Cu4C4N4SeS3 (Cm) / PET-OMAD-S (machine-learned potential) / Voigt–Reuss–Hill shear modulus: 17.01 GPa / VRH-averaged elastic modulus E: 45.95 GPa / frequency of the highest optical mode at Γ in the computed cell: 2184 cm⁻¹ / ΔH_mix relative to CuCNS (P63mc) and CuCNSe (P63mc): 2.218 meV/atom / VRH Poisson's ratio: 0.350 / longitudinal wave speed c_L in a polycrystal: 4.787 km/s
tetragonal Ba₂PdZn₃Ga₄ (#115), neutral vacancy on the barium sublattice (V_Ba), 30-atom host supercell / r2SCAN / density of states within about 0.4 eV of the Fermi energy: 0.421 states/eV per atom
Hf2AgZn2 (P4/mbm), (101) surface, 10.2 Å film / HSE06 / density of states within about 0.2 eV of the Fermi energy: 0.586 states/eV per atom
orthorhombic K₂VCl₃F (#71), (010) surface, thickness t = 9.8 Å / LDA+U (remark: not the ground state) / EA: 2.05 eV
orthorhombic LaWB₄ (#65) / PBEsol / mass density: 8.946 g/cm³ / average nearest-neighbor distance: 2.055 Å / unit cell dimension a: 7.561 Å / b: 9.692 Å / unit cell dimension c: 3.708 Å / La–neighbour distance averaged over the 18 closest atoms: 2.919 Å
monoclinic Hf₄NiGe₄ (#12), zirconium replacing hafnium (Zr_Hf) (14-fold site), 1 out of 12 / r2SCAN+rVV10+SOC / density of states within about 0.4 eV of the Fermi energy: 0.430 states/eV per atom
tetragonal CaY₈ (#139), (110) surface, thickness t = 7.5 Å / r2SCAN / average nearest-neighbor distance: 3.451 Å / geometric slab thickness excluding atomic radii: 4.895 Å / shortest interatomic contact: 3.404 Å
tetragonal BaSiN₂ (#122) / TASK / 50th-percentile optical transition energy: 8.849 eV
TlF, (010) slab, ≈9-Å-thick layer / GW (G₀W₀@r2SCAN) / calculated E_g: 5.12 eV
monoclinic Co₄Ni₈Cu (#12), (100) surface, thickness t = 3.9 Å / PET-OMat-S (machine-learned potential) / specific surface energy: 2.55 J/m2
tetragonal NpRh₂Ge₂ (#139) / HSE06 / magnetization M: 0.87 μB per atom
monoclinic AuCu₄Ag₂In₂ (#12) / r2SCAN / atomic volume: 15.6 Å³ per atom
trigonal Cd₅ZnS₂Se₄ (#157), (101̄0) surface, thickness t = 18.9 Å / r2SCAN-L (remark: doubtful: it includes the strain energy of another functional's geometry) / specific surface energy: 0.36 J/m2
tetragonal CsF₂ (#139), (001) surface, thickness t = 14.2 Å / r2SCAN+SOC / EA: 6.78 eV
trigonal TiTaW (#156) / OFR2 (remark: doubtful: it includes the strain energy of another functional's geometry) / heat of formation: -0.04 eV atom⁻¹
rhombohedral BeCdZn₂S₄ (#160), nitrogen replacing sulfur (N_S) (next to 1 Be and 3 Zn), 1 out of 16 / PBEsol (remark: doubtful) / net μ_spin per cell: 0.311 μ_B / max. atomic spin moment m_s: 0.036 μ_B